Simulation summary

r²SCAN, Reuss's bound at 300 K predicts that elpasolite-type F<sub>6</sub>FeK<sub>2</sub>Li [Fm-3m] has a r2SCAN-calculated K<sub>Reuss</sub> at room temperature of 46.4 GPa.
r²SCAN, Reuss's bound at 300 K predicts that TaBO4 [I41/amd] has a r2SCAN-calculated K<sub>Reuss</sub> at room temperature of 285.4 GPa.
r²SCAN, Reuss's bound at 300 K predicts that CrNi [P4/mmm] has a r2SCAN-calculated K<sub>Reuss</sub> at room temperature of 147.3 GPa.
r²SCAN, Reuss's bound at 300 K predicts that B<sub>2</sub>Hf<sub>2</sub>N [R-3m] has a r2SCAN-calculated K<sub>Reuss</sub> at room temperature of 255.2 GPa.
r²SCAN, Reuss's bound at 300 K predicts that As<sub>4</sub>CaGa<sub>4</sub> [P-3m1] has a r2SCAN-calculated K<sub>Reuss</sub> at room temperature of 62.9 GPa.
r²SCAN, Reuss's bound at 300 K predicts that GaN<sub>2</sub>Ti<sub>3</sub> [P6<sub>3</sub>/mmc] has a r2SCAN-calculated K<sub>Reuss</sub> at room temperature of 187.4 GPa.
r²SCAN, Reuss's bound at 300 K gives B<sub>4</sub>Co<sub>2</sub>Mn [Immm] a r2SCAN-calculated K<sub>Reuss</sub> at room temperature of 247.5 GPa.
r²SCAN, Reuss's bound at 300 K predicts that B<sub>2</sub>O<sub>6</sub>VZr [R-3] has a r2SCAN-calculated K<sub>Reuss</sub> at room temperature of 147.6 GPa.
r²SCAN, Reuss's bound at 300 K predicts that Bi<sub>2</sub>Cs<sub>4</sub>Mg [P2<sub>1</sub>/c] has a r2SCAN-calculated K<sub>Reuss</sub> at room temperature of 8.4 GPa.
r²SCAN, Reuss's bound at 300 K gives zircon-type scandium arsenate [I4<sub>1</sub>/amd] a r2SCAN-calculated K<sub>Reuss</sub> at room temperature of 150.7 GPa.
r²SCAN, Reuss's bound at 300 K predicts that B<sub>2</sub>Ru<sub>3</sub>Y [P6/mmm] has a r2SCAN-calculated K<sub>Reuss</sub> at room temperature of 225.9 GPa.
r²SCAN, Reuss's bound at 300 K gives aluminum antimonate [Cmmm] a r2SCAN-calculated K<sub>Reuss</sub> at room temperature of 210.7 GPa.